Calculated properties

When a 2D sheet of WSSe (+3% uniaxial strain in its plane, at right angles to a shortest lattice vector) is calculated with PBE0@PBE, the calculated band-gap energy is 2.74 eV.
When Hg2SeTe [P-4m2] is calculated with B3LYP, the calculated band-gap energy is 0.00 eV.
When K3Sb (Fm-3m) is measured, the band gap is 1.4 eV (cubic, p-type). We ran GW (G0W0@PBE) on cubic tripotassium antimonide [Fm3̄m, no. 225] and found that its calculated band-gap energy is 1.58 eV.
We ran LDA on SnSi4C5 [R3m] (+1% biaxial strain in the (10-10) plane) and found that its calculated band-gap energy is 0.25 eV.
We ran LDA on Ga3PAs2 [I-4m2] and found that its calculated band-gap energy is 0.36 eV.
When TiSnAs2Se2 [Imm2] (on the lattice of TiSnAs2Te2) is calculated with PBE, the calculated band-gap energy is 0.00 eV.
We ran MS2 on GeSi₅C₅Sn [R3, no. 146] (+1% biaxial strain in the (0001) plane) and found that its calculated band-gap energy is 1.89 eV.
When VWO₅ (vanadium tungsten oxide) [Pmn2₁, no. 31] is calculated with HSE06, the calculated band-gap energy is 1.43 eV.
We ran PBE on ordered Mg₀.₂₅Cd₀.₁₂₅Zn₀.₆₂₅S [R3m, no. 160] and found that its calculated band-gap energy is 1.71 eV.
We ran GW (G0W0@PBE) on ordered Sc₀.₅In₀.₅N [P4/mmm, no. 123] and found that its calculated band-gap energy is 0.77 eV.
When MgKHBr₂ [Pmmm, no. 47] (on the lattice of RbMgHBr2) is calculated with PBEsol, the calculated band-gap energy is 3.82 eV.
When ScH₂F [P4/mmm, no. 123] (on the lattice of InH2F) is calculated with PW91, the calculated band-gap energy is 2.12 eV.
When LiGaSSe [P-6m2] is calculated with optB88-vdW, the calculated band-gap energy is 0.00 eV.
When Ag₃AsSe₃ [R3c, no. 161] (at 3 GPa) is calculated with PBEsol, the calculated band-gap energy is 0.15 eV.
When ordered Ga₀.₅Al₁.₅BN₃ [P3m1, no. 156] (at 12 GPa) is calculated with HSE06@PBE, the calculated band-gap energy is 5.18 eV.
In the lab, unstrained SrRuO3 (Pnma) shows a band gap of 0 eV (a metal, no gap). We ran PBEsol on monostrontium ruthenate [I4/mcm, no. 140] (-1.6% biaxial strain in the (100) plane) and found that its calculated band-gap energy is 0.00 eV.
We ran HSE06 on Li2VNbO6 [Amm2] (on the lattice of Li2TaNbO6) and found that its calculated band-gap energy is 3.75 eV.
When LiCaSb (lithium calcium antimonide) [P4/nmm, no. 129] (+1% biaxial strain in the (001) plane) is calculated with PBE, the calculated band-gap energy is 0.78 eV.
We ran r2SCAN on WSnSe₄ (tungsten tin selenide) [Pmn2₁, no. 31] (at 4 GPa) and found that its calculated band-gap energy is 0.00 eV.
We ran B3LYP on Cd3ZnTe4 [P-43m] and found that its calculated band-gap energy is 1.78 eV.
When intermetallic PdAu₂In₃ [Cmmm, no. 65] (-1% biaxial strain in the (100) plane) is calculated with r2SCAN, the calculated band-gap energy is 0.00 eV.
When ordered Sc₀.₇₅In₀.₂₅N [Cmmm, no. 65] is calculated with GW (G0W0@PBE), the calculated band-gap energy is 1.67 eV.
We ran LDA on intermetallic SrMg₂Tl [P4/mmm, no. 123] and found that its calculated band-gap energy is 0.00 eV.
When ordered W₀.₅Mo₀.₅O₃ [Pc, no. 7] is calculated with r2SCAN, the calculated band-gap energy is 2.05 eV.
We ran HSE06 on a 2D sheet of ZrSSe and found that its calculated band-gap energy is 1.34 eV.
We ran PBEsol on B₂AlAsSb₂ [P3m1, no. 156] and found that its calculated band-gap energy is 0.59 eV.
We ran HSE06+D3(BJ) on potassium metaniobate [R3̄, no. 148] and found that its calculated band-gap energy is 5.49 eV.
We ran PBE on Al6P5N [P31m] (+2.4% biaxial strain in the (0001) plane) and found that its calculated band-gap energy is 1.46 eV.
Experiment gives unstrained PbSeO3 (P21/m) a band gap of 3.17 eV. We ran rev-vdW-DF2 on lead(II) selenite [P2₁/m, no. 11] (+1% uniaxial strain along [100]) and found that its calculated band-gap energy is 2.89 eV.
When In2GaAlAs2P2 [Pmm2] is calculated with HSE06@PBE, the calculated band-gap energy is 1.66 eV.
When BiNbTe₄ (bismuth niobium telluride) [Imma, no. 74] is calculated with mBJ, the calculated band-gap energy is 0.00 eV.
When intermetallic AgCu₃In₂ [Amm2, no. 38] (-1.2% biaxial strain in the (001) plane) is calculated with PBEsol, the calculated band-gap energy is 0.00 eV.